Within r2SCAN+rVV10, NaZn2GaTe4 in I-42m is found to have a bulk modulus of 41 GPa.
O7Sc2V2 in C2/m was studied in r2SCAN+U (remark: the magnetic order is undecided), where its largest atomic moment equals 0.83 μB, its magnetisation equals 0.17 T and its lead of parallel spins over the best other order equals 1 meV per magnetic atom.